Compound  Space group  Theory  n$_{⊥c}$ (λ = 589 nm)  Refractive index n$_{c}$ at 589 nm
Rb$_{3}$Ac$_{3}$NpSe$_{8}$ (rubidium actinium neptunium selenide)  No. 166  r2SCAN+rVV10 shifted to the HSE06 gap  2.27  2.09
Ba$_{3}$Bi$_{2}$WO$_{9}$ (barium bismuth tungsten oxide)  No. 165  r2SCAN shifted to the HSE06 gap with spin–orbit coupling  2.70  2.61